First-principles data

Crystal; Case; Theory; Remark; Result
gas-phase reaction RhBr3 + H2 → RhHBr2 + HBr; -; ωB97M(2)//PBE0-D3(BJ); "not checked against measurements; a ground state's spin is unsure"; ΔH_rxn at 298 K 23.3 kJ/mol
rutile TiO2; Cu interstitial defect (Cu_i); DD-RSH-CAM; "a lower state may be missing; less sure for a partly filled d or f shell; this method missed its lab check"; "E(+3/+2) - E_VBM 0.97 eV; E_CBM - E(+3/+2) 3.10 eV; E(+2/0) - E_VBM 3.67 eV; E_CBM - E(+2/0) 0.41 eV"
dried amorphous SiO2, with strained, exposed Si and 1.4 free OH per nm²; Hf atom (bonded to 4 O, and to O of the surface) of intact adsorbed Hf(OMe)4, coverage 0.69 per nm²; r2SCAN ΔSCF on r2SCAN+rVV10 geometries; "its lab check passed, but had no case like this; one small patch, and a learned potential made the glass; the surface is metastable, as it has a lower form; its calibration, in a metal, may not carry over; at best metastable, as a reacted form is lower; less sure for a transition metal in a compound"; Hf 4f7/2 binding energy (referenced to the vacuum level of the adsorbate-free surface, calibrated to one measured line) 23.04 eV
porous organosilicate glass (SiCOH) with two methyl groups to three Si (modelled as Si27C18O45H54); one HCl molecule, at one cell's lowest site, centred 2.91 Å from the nearest atom of the undisturbed glass, closest contact H to O 1.86 Å; PBE0-D3(BJ) on r2SCAN+rVV10 geometries; "not checked against measurements; the glass is a bond-switching model"; solution energy E_sol (gas-phase reference, negative = bound) -0.46 eV